First-principles data

compound & symmetry & case & method & result \\
\hline
La2Ni15Au2 & R-3m, No. 166 & 197Au Mössbauer resonance & DFT (r2SCAN) & quadrupole splitting (Au) 1.67 mm/s; field gradient Vzz (Au) 15.8 ×10²¹ V/m²; field gradient's asymmetry (Au) 0.00 \\
Pd2AuTe4 & C2/m & 197Au Mössbauer spectrum & r2SCAN+rVV10 & quadrupole splitting (Au) 0.70 mm/s; field gradient Vzz (Au) 6.10 ×10²¹ V/m²; field gradient's asymmetry (Au) 0.75 \\
Li2AuCd2 & C2/m, No. 12 & 197Au Mössbauer resonance & DFT (r2SCAN) & quadrupole splitting (Au) 0.99 mm/s; field gradient Vzz (Au) 9.35 ×10²¹ V/m²; field gradient's asymmetry (Au) 0.00 \\
Y2AuSi2 & P4/mbm & 197Au Mössbauer spectrum & DFT (r2SCAN) & quadrupole splitting (Au) -0.32 mm/s; field gradient Vzz (Au) -2.98 ×10²¹ V/m²; field gradient's asymmetry (Au) 0.00 \\
Ca3IrN3 & Cmcm, No. 63 & 193Ir Mössbauer resonance & DFT (r2SCAN) & quadrupole splitting (Ir) 3.67 mm/s; field gradient Vzz (Ir) 23.8 ×10²¹ V/m²; field gradient's asymmetry (Ir) 0.09 \\
Ho3Ir & Pnma & 193Ir Mössbauer spectrum & DFT (r2SCAN) & quadrupole splitting (Ir) 3.07 mm/s; field gradient Vzz (Ir) 19.8 ×10²¹ V/m²; field gradient's asymmetry (Ir) 0.19 \\
Ba6RhPdAu & P-31c, No. 163 & 197Au Mössbauer resonance & DFT (r2SCAN) & quadrupole splitting (Au) -0.21 mm/s; field gradient Vzz (Au) -2.01 ×10²¹ V/m²; field gradient's asymmetry (Au) 0.00 \\
Zr3Rh2Au3 & P-62m, No. 189 & 197Au Mössbauer resonance & DFT (r2SCAN) & quadrupole splitting (Au) 3.10 mm/s; field gradient Vzz (Au) 29.1 ×10²¹ V/m²; field gradient's asymmetry (Au) 0.14 \\
YRhIr2B2 & Cmmm & 193Ir Mössbauer spectrum & DFT (r2SCAN) & quadrupole splitting (Ir) 3.04 mm/s; field gradient Vzz (Ir) 18.4 ×10²¹ V/m²; field gradient's asymmetry (Ir) 0.66 \\
V4CoAuC2 & P-6m2, No. 187 & 197Au Mössbauer resonance & DFT (r2SCAN) & quadrupole splitting (Au) -1.83 mm/s; field gradient Vzz (Au) -17.2 ×10²¹ V/m²; field gradient's asymmetry (Au) 0.03 \\
YNiAuSi2 & I-4m2, No. 119 & 197Au Mössbauer resonance & DFT (r2SCAN) & quadrupole splitting (Au) -0.29 mm/s; field gradient Vzz (Au) -2.75 ×10²¹ V/m²; field gradient's asymmetry (Au) 0.00 \\
Ag3IrCl6F2 & C2/m, No. 12 & 193Ir Mössbauer resonance & DFT (r2SCAN) & quadrupole splitting (Ir) -0.44 mm/s; field gradient Vzz (Ir) -2.88 ×10²¹ V/m²; field gradient's asymmetry (Ir) 0.09 \\
Sc3Ir2Au & P4/mmm, No. 123 & 197Au Mössbauer resonance & DFT (r2SCAN) & quadrupole splitting (Au) 0.35 mm/s; field gradient Vzz (Au) 3.30 ×10²¹ V/m²; field gradient's asymmetry (Au) 0.00 \\
Ag4AuF5 & Immm, No. 71 & 197Au Mössbauer resonance & DFT (r2SCAN) & quadrupole splitting (Au) 1.24 mm/s; field gradient Vzz (Au) 11.7 ×10²¹ V/m²; field gradient's asymmetry (Au) 0.15 \\
Y2IrCu3Ge4 & P-4m2, No. 115 & 193Ir Mössbauer resonance & DFT (r2SCAN) & quadrupole splitting (Ir) -2.69 mm/s; field gradient Vzz (Ir) -17.4 ×10²¹ V/m²; field gradient's asymmetry (Ir) 0.00 \\
Y3RhIr2Zn3 & P-62m, No. 189 & 193Ir Mössbauer resonance & DFT (r2SCAN) & quadrupole splitting (Ir) 3.25 mm/s; field gradient Vzz (Ir) 21.1 ×10²¹ V/m²; field gradient's asymmetry (Ir) 0.00 \\
CaScTiIr2 & I-4m2, No. 119 & 193Ir Mössbauer resonance & DFT (r2SCAN) & quadrupole splitting (Ir) -4.22 mm/s; field gradient Vzz (Ir) -27.3 ×10²¹ V/m²; field gradient's asymmetry (Ir) 0.17 \\
Gd2IrAl4Ge2 & I4/mmm, No. 139 & 193Ir Mössbauer resonance & DFT (r2SCAN) & quadrupole splitting (Ir) 1.80 mm/s; field gradient Vzz (Ir) 11.7 ×10²¹ V/m²; field gradient's asymmetry (Ir) 0.02 \\
BaAu2ZnAl & I-4m2, No. 119 & 197Au Mössbauer resonance & DFT (r2SCAN) & quadrupole splitting (Au) 1.10 mm/s; field gradient Vzz (Au) 9.76 ×10²¹ V/m²; field gradient's asymmetry (Au) 0.63 \\
Pd6AuSb & P-6m2, No. 187 & 197Au Mössbauer resonance & DFT (r2SCAN) & quadrupole splitting (Au) 0.28 mm/s; field gradient Vzz (Au) 2.64 ×10²¹ V/m²; field gradient's asymmetry (Au) 0.00 \\
ScPd6Au & P4/mmm, No. 123 & 197Au Mössbauer resonance & DFT (r2SCAN) & quadrupole splitting (Au) -0.02 mm/s; field gradient Vzz (Au) -0.21 ×10²¹ V/m²; field gradient's asymmetry (Au) 0.00 \\
CdIrAsO6 & P-31c, No. 163 & 193Ir Mössbauer resonance & DFT (r2SCAN) & quadrupole splitting (Ir) -0.95 mm/s; field gradient Vzz (Ir) -6.18 ×10²¹ V/m²; field gradient's asymmetry (Ir) 0.00 \\
Sr3IrZn & Pmmn & 193Ir Mössbauer spectrum & DFT (r2SCAN) & quadrupole splitting (Ir) 1.72 mm/s; field gradient Vzz (Ir) 11.1 ×10²¹ V/m²; field gradient's asymmetry (Ir) 0.07 \\
Pd9Pt2Au & P4/mmm, No. 123 & 197Au Mössbauer resonance & DFT (r2SCAN) & quadrupole splitting (Au) 0.21 mm/s; field gradient Vzz (Au) 2.02 ×10²¹ V/m²; field gradient's asymmetry (Au) 0.00 \\
Cs6Au2HCl3 & C2/m, No. 12 & 197Au Mössbauer resonance & r2SCAN+rVV10 & quadrupole splitting (Au) -0.03 mm/s; field gradient Vzz (Au) -0.29 ×10²¹ V/m²; field gradient's asymmetry (Au) 0.45 \\
Ir2AlB2 & I4/mmm & 193Ir Mössbauer spectrum & DFT (r2SCAN) & quadrupole splitting (Ir) -2.03 mm/s; field gradient Vzz (Ir) -13.1 ×10²¹ V/m²; field gradient's asymmetry (Ir) 0.00 \\
Sr3Ag3Au2 & Cmcm & 197Au Mössbauer spectrum & DFT (r2SCAN) & quadrupole splitting (Au) 1.68 mm/s; field gradient Vzz (Au) 15.8 ×10²¹ V/m²; field gradient's asymmetry (Au) 0.14 \\
LaIrPdSn2 & P2_1/m, No. 11 & 193Ir Mössbauer resonance & DFT (r2SCAN) & quadrupole splitting (Ir) 0.10 mm/s; field gradient Vzz (Ir) 0.66 ×10²¹ V/m²; field gradient's asymmetry (Ir) 0.21 \\
Pt4AuIn & P2_1/m, No. 11 & 197Au Mössbauer resonance & DFT (r2SCAN) & quadrupole splitting (Au) 1.16 mm/s; field gradient Vzz (Au) 9.53 ×10²¹ V/m²; field gradient's asymmetry (Au) 0.97 \\
Rb3TlAu6Se5 & P31m & 197Au Mössbauer spectrum & r2SCAN+rVV10 & quadrupole splitting (Au) -4.94 mm/s; field gradient Vzz (Au) -46.4 ×10²¹ V/m²; field gradient's asymmetry (Au) 0.14 \\
Mg16IrAl12 & Cm, No. 8 & 193Ir Mössbauer resonance & DFT (r2SCAN) & quadrupole splitting (Ir) -2.32 mm/s; field gradient Vzz (Ir) -14.5 ×10²¹ V/m²; field gradient's asymmetry (Ir) 0.48 \\
GdAu3Al7 & R-3c & 197Au Mössbauer spectrum & DFT (r2SCAN) & quadrupole splitting (Au) -0.72 mm/s; field gradient Vzz (Au) -6.14 ×10²¹ V/m² \\